{"formula": "BaGeAsP", "sg": "I212121, no. 24", "xc": "DFT-LDA", "remark": "doubtful: it includes the strain energy of another functional's geometry", "energy of mixing from BaGeP2 and BaGeAs2 in the I-42d structure [meV/atom]": 5.889}